According to harmonic transition-state theory on RPBE//rev-vdW-DF2, the reaction Ti(CH3CH(CH3)O)4* → Ti(CH3CH(CH3)O)3* + CH3CH(CH3)O* on Si-terminated C54-TiSi2(111) precovered with 8.8 Si per nm² (A = 1.82 nm²) (remark: the search may have missed a lower arrangement of the layer; the path may rise further; only an estimate, as no saddle converged; may be too fast, as any rise to the separated fragments isn't counted; the reactant is unbound in this method, so this means little) has a log10(kf/s⁻¹) at 200 °C of 10.1, a log10(kf/s⁻¹) at 300 °C of 10.5 and a log10(kf/s⁻¹) at 400 °C of 10.8. According to transition-state theory on r²SCAN+rVV10, a single tungsten adatom on Cu(111) whose surface layer is a quarter Zr (remark: not checked against measurements; the adatom is metastable, as it's lower once it enters or rearranges the surface; the added element's arrangement is assumed; only a scale, as the barrier is under 3 kT) has a single-path hopping rate in the most favourable direction at 25 °C of 6.1e+10 s⁻¹, a single-path hopping rate in the most favourable direction at 100 °C of 1.1e+11 s⁻¹, a single-path hopping rate in the most favourable direction at 250 °C of 2.2e+11 s⁻¹ and a single-path hopping rate in the most favourable direction at 400 °C of 3.2e+11 s⁻¹. At the r²SCAN level, an extra Pd atom in amorphous Ta50C25N25 (relaxed from the largest voids, mean over sites) (remark: a learned potential made the glass) shows a Bader effective charge of Pd at the easiest hop's saddle, positive for electron loss of -0.29 e, a Bader atomic volume of Pd at the saddle point of the lowest-barrier jump of 17.2 Å^3, a Pd magmom at the transition state of the easiest hop of 0 μ_B and a Pd nearest-neighbor distance in the transition state of the easiest hop of 2.17 angstrom. At the GGA-PBEsol level, the band of the Si-O stretch of O bonded to Hf and Si (mixed with the Hf-O stretch of O bonded to Hf and Si; one mode per cell) at the reacting site after the step O-H* + Hf(OiPr)4 → O-Hf(OiPr)3* + iPrOH on α-cristobalite SiO2(101) with 4.9 single silanols per nm² (1.6 nm² cell) (remark: another conformer than in r2SCAN+rVV10; the product may have lower forms) shows a bond length averaged over the stretching bonds of 1.613 angstrom. According to HSE06 + a hydrogenic model with r²SCAN's band mass, Naᵢ in ordered AlSb₀.₁₂₅As₀.₈₇₅ (space group F4̄3m, #216) (alloy with an ordered atomic arrangement) (remark: a lower state may be missing; this method missed its lab check) has a trap level Et − Ev (+/0) of 1.63 eV and a trap depth Ec − Et (+/0) of 0.03 eV. At the r²SCAN level, Be on Ga's site next to a vacancy of As in zinc-blende GaAs (space group F-43m) (net spin 1 μB at charge +1 and 0 μB at charge 0, in a metastable form at charge +1 and 0) (remark: one charge is never the lowest (negative U); one charge would lose its carrier to a band; such energies were too low in their lab check) shows a vertical emission energy for radiative electron capture at charge state +1 of 0.38 eV and an E_opt (vertical), hole photoionization to the valence band from charge +1 of 0.58 eV. According to harmonic transition-state theory on rev-vdW-DF2, the splitting of surface-bound SiCl₄ into adsorbed SiCl₃ and one chlorine adatom on the silicon-terminated (101̄2) face of TaSi₂ precovered with 17.7 tantalum atoms per square nanometer (A = 1.53 nm²) (remark: this method missed its lab check on clean surfaces' barriers; the surface itself rearranges; an adsorbed state may be short-lived; it may split as it lands; the layer has a lower arrangement that the search missed; the path may rise further; only an estimate, as no saddle converged; may be too fast, as any rise to the separated fragments isn't counted; further bonds break past the saddle) has a log10(kf/s⁻¹) at 200 °C of 12.4, a log10(kf/s⁻¹) at 300 °C of 12.5 and a log10(kf/s⁻¹) at 400 °C of 12.5. At the r²SCAN level, a Zn atom (bonded to 3 O; to 4 O without the defect; 2.51 Å from the defect) at an O vacancy holding one H (charge +1; as H on metal; the missing O was bonded to 1 Ga and 2 Zn; nearest metals Ga at 1.9 Å, Zn at 1.9 Å, Zn at 2.5 Å, Ga at 3.3 Å and Zn at 3.4 Å) in a-InGaZnO (In:Ga:Zn = 1:1:2) (remark: such values missed their lab check; a learned potential made the glass) shows a nuclear quadrupole coupling constant C_Q of ⁶⁷Zn of 51.3 MHz and a quadrupole asymmetry parameter η of 0.59.